Measurements on KNaThF6 (P-3) find a density of 4.985 g/cm³ (single crystal, calculated from X-ray cell, X-ray diffraction). At the r2SCAN level, KNaThF6 (P-3) shows a ρ_calc of 5.03 g/cc and a cohesive energy Ec of 5.33 eV atom⁻¹.

According to r2SCAN, rhombohedral LiMgScIrO6 (R3, No. 146) has a ρ_calc of 5.70 g/cc, an energy above the lowest-energy combination of other phases of 58 meV per atom and a cohesive energy Ec of 5.30 eV atom⁻¹.